DFT results

Compound & Symmetry & System & Theory & Remark & Substitution energy [eV] \\
\hline
Mn5Si3-type Si3Y5 & - & Li at the Si position, 1 out of 12 & PET-OMat-S (machine-learned potential) & - & 2.69 \\
VRu2Si & P4/mmm & Mo substituting for V, 1 in 8 & r²SCAN+rVV10 & doubtful & 1.95 \\
AgCuHgSe4Si & I-4, #82 & Bi at the Hg position, 1 out of 4 & SevenNet-l3i5 (machine-learned potential) & - & 0.14 \\
Fe3Al (triiron aluminide) & Fm-3m, #225 & Zn at the Fe position (next to 8 Fe), 1 out of 24 & r2SCAN meta-GGA & - & 0.53 \\
niobium telluride (Nb5Te4) & I4/m, #87 & Zn at the Nb position (12-fold site), 1 out of 25 & r²SCAN+D3(BJ)-ATM & - & 0.87 \\
open-framework Si (Si24) & Cmcm & V substituting for Si (site 2 of 3), 1 in 36 & DFT (PBEsol) & - & 2.97 \\
L12 MnNi3 & Pm-3m & Be substituting for Ni, 1 in 24 & r2SCAN meta-GGA & - & -0.06 \\
stannite Cu2HgSnSe4 & I-42m & B substituting for Sn, 1 in 4 & PET-OMat-S (machine-learned potential) & - & 1.27 \\
CN7Nb3Ti5 & Cm, #8 & Zr at the Ti position (site 3 of 4), 1 out of 10 & DFT (PBEsol) & - & 0.23 \\
sodium lithium tantalum sulfide (Na2LiTaS4) & P-42m, #111 & W at the Ta position, 1 out of 4 & SOGGA & - & 2.51 \\
chalcopyrite lithium aluminum telluride & - & Ga at the Al position, 1 out of 16 & DFT (PBEsol) & - & 0.35 \\
MgSc4Zr intermetallic & P4/mmm, #123 & Nb at the Sc position (next to 8 Sc and 4 Zr), 1 out of 16 & MS-B86bl & doubtful: it includes the strain energy of another functional's geometry & 0.40 \\
wurtzite zinc sulfide & P6_3mc, #186 & Ca at the Zn position, 1 out of 18 & r2SCAN meta-GGA & - & -1.74 \\
francium platinum hydride (Fr2PtH2) & I4/mmm, #139 & Pd at the Pt position, 1 out of 5 & PET-MAD-S 1.6+D3(BJ) (machine-learned potential) & - & 0.50 \\
Cu2LaO4Sb2Se2 & I4/mmm, #139 & Au at the Cu position, 1 out of 8 & SOGGA & doubtful: it includes the strain energy of another functional's geometry & 0.73 \\
Ti2RuZn intermetallic & P4/mmm, #123 & Ni at the Zn position, 1 out of 8 & HSE06 hybrid DFT & - & 0.07 \\
Ge2HfO9Sr3 & P-3m1, #164 & S at the O position (next to 1 Ge and 1 Hf), 1 out of 27 & HSE06 hybrid DFT & - & 4.40 \\
Ti4Zn intermetallic & I4/mmm, #139 & Nb at the Ti position (next to 12 Ti), 1 out of 20 & PET-OMat-S (machine-learned potential) & - & 0.21 \\
YRu2Ga2B & P4/mmm & Au substituting for Ru, 1 in 8 & HSE06 hybrid DFT & doubtful: it includes the strain energy of another functional's geometry & 2.08 \\
post-titanite CaGe2O5 & - & Mn at the Ca position, 1 out of 4 & r2SCAN meta-GGA & - & 3.61 \\
BrLuS & Pmmn, #59 & As at the S position, 1 out of 8 & r²SCAN+D3(BJ)-ATM & doubtful: it includes the strain energy of another functional's geometry & 3.58 \\
rhombohedral Al4C3 & R-3m & Br substituting for C (5-fold site), 1 in 27 & DFT (PBEsol) & - & 4.66 \\
Pt2Al3 intermetallic & P-3m1, #164 & W at the Al position (11-fold site), 1 out of 27 & mBEEF & - & 3.56 \\
L12 Fe3Pt & Pm-3m, #221 & Sb at the Pt position, 1 out of 8 & r2SCAN meta-GGA & doubtful: it includes the strain energy of another functional's geometry & 1.50 \\